Simulation summary

Ti2CN (10-10) surface (R-3m, no. 166), 5.2 Å film by PBE (remark: doubtful: it includes the strain energy of another functional's geometry) -> surface energy γ 3.59 J/m^2
alpha-titanium sesquioxide (0001) surface, 6.9 Å film by SevenNet-0 (machine-learned potential) -> surface energy γ 1.15 J/m^2
Ga2NAs (11-20) surface (P3m1, no. 156), 3.6 Å film by PET-OMat-S (machine-learned potential) -> surface energy γ 0.01 J/m^2
RhCo2 (10-10) surface (P-3m1, no. 164), 4.5 Å film by PBE -> surface energy γ 2.24 J/m^2
Ca3Au (100) surface (Pnma, no. 62), 7.8 Å film by PBE -> surface energy γ 0.71 J/m^2
ordered Sc0.5In0.5N (010) surface (C2/m, no. 12), 8.1 Å film by r2SCAN -> surface energy γ 2.39 J/m^2
Ir2Se3 (Pbcn), (010) surface, 9.5 Å film by MACE-MPA-0 (machine-learned potential) -> surface energy γ 0.63 J/m^2
NiCdZnSn (11-20) surface (P3m1, no. 156), 6.3 Å film by SevenNet-l3i5 (machine-learned potential) -> surface energy γ 0.70 J/m^2
Ta2NbIr (Fm-3m), (110) surface, 4.5 Å film by PBEsol -> surface energy γ 2.63 J/m^2
ordered Zr0.5Ti0.5O2 (100) surface (C2/m, no. 12), 10.3 Å film by rigid-ion Morse (force field) -> surface energy γ 1.63 J/m^2
4H hexagonal elemental silver (0001) surface, 16.3 Å film by PBE (remark: doubtful: it includes the strain energy of another functional's geometry) -> surface energy γ 0.71 J/m^2; vs experiment: Ag (Fm-3m): mean surface energy = 1.1 J/m²
stranskiite (CuZn2As2O8), (001) slab, 18.8 Å film by r2SCAN -> surface energy γ 0.38 J/m^2